First-principles data

Compound & Space group & Case & Method & Work function [eV] \\
\hline
Ag₅In₂ & Cccm & (101)-oriented surface & r²SCAN & 4.37 \\